Within ωB97M-V//ωB97X-D3(BJ), the gas-phase dissociation IrCp(CO) → Ir(CO) + Cp (remark: not checked against measurements; a ground state's spin is unsure) is found to have a bond dissociation energy D_0 of 3.17 eV.

Within a collision-limit estimate on ωB97M(2)//PBE0-D3(BJ) with Lindemann falloff, the gas-phase reaction CH2CCH2 → CH2CCH + H (remark: not checked against measurements) is found to have an upper bound on the rate constant as log10(k/s⁻¹), 300 °C, 100 Pa N₂ of -18.1.

Within r2SCAN+rVV10, HexSH adsorbed on bare Ru(0001) (coverage 0.99 per nm², intact) (remark: at best metastable, as a reacted form is lower in r2SCAN+rVV10) is found to have a net Bader charge of the adsorbate of -0.05 e and an adsorption-induced work function change of -1.25 eV.

(1-ethyl-1,4-cyclohexadiene)(ethylbenzene)ruthenium adsorbed on amorphous Ta₂O₅ film surface with an areal OH density of 4.7/nm² (1.27 nm² periodic slab model) was studied in transition-state theory on optB88-vdW//r2SCAN+rVV10 (remark: not checked against measurements; one patch of a glass that a learned potential made; the slab has a lower form), where its Arrhenius activation energy for molecular desorption (250 °C) equals 1.53 eV, its base-10 logarithm of the rate constant for desorption of the intact molecule in s⁻¹ at 150 °C equals 0.3, its base-10 logarithm of the rate constant for desorption of the intact molecule in s⁻¹ at 250 °C equals 3.8, its base-10 logarithm of the rate constant for desorption of the intact molecule in s⁻¹ at 350 °C equals 6.1 and its base-10 logarithm of the rate constant for desorption of the intact molecule in s⁻¹ at 450 °C equals 7.8.